DFT results

Task: estimate the HSE06 (partly with r2SCAN force constants) + T-matrix and Boltzmann transport result for a Zr dopant on a C site (Zr_C) in 4H-silicon carbide (4H polytype, C k site, charge state +2, Zr relaxed off-site, free-carrier scattering neglected, defect concentration 1×10²⁰ cm⁻³, directionally averaged) (remark: the same calculation in r2SCAN missed its lab check on dopants that give free carriers; the defect's scattering is probably a little low; from a small supercell, whose images affect the defect strongly).
Answer: κL (300 K, defect IFC perturbation only) 173 W/(m·K)